Calculated properties

Within GW (G₀W₀@r2SCAN), GaAlPAs [Pmm2] (pressure: 3 GPa) is found to have a calculated VBM–CBM gap of 1.9 eV.
Sc2Ti2O7 [Fd-3m] was studied in HSE06, where its calculated VBM–CBM gap equals 4.0 eV.
Within r2SCAN+rVV10, SnGe3Se2Te2 [R3m] (-0.75% uniaxial strain parallel to [1-100]) is found to have an average volume per atom of 26 Å3/atom.
Within rev-vdW-DF2, SnGe3Se3Te [Pm] is found to have an incompressibility of 28 GPa.
SrWF6 [Fm-3m] (initial structure: I4/m) was studied in BEEF-vdW, where its energy difference ΔE with respect to the P312 phase equals -4.79 meV atom⁻¹.
Within MACE-MPA-0 (machine-learned potential), Co3Al2 [P4/mmm] is found to have an elastic constant C44 of 141.0 GPa, a ν (Hill average) of 0.271, a polycrystalline P-wave velocity of 6.995 km s⁻¹, a S-wave velocity of the polycrystalline material of 3.921 km s⁻¹ and a Debye temperature (elastic) of 575.7 K.
Within HSE06, CoRu5Sn6 [C2/m] (ε_biax = -1.2% in the (001) plane) is found to have a calculated VBM–CBM gap of 0.0 eV.
Within SevenNet-0 (machine-learned potential), calcium tetraborate (CaB4O7) [Cmcm] (ε_biax = +2.4% in the (001) plane) is found to have a ΔE vs. the undeformed cell of 10.04 meV atom⁻¹ and an average in-plane stress (tensile positive) of 7.296 GPa.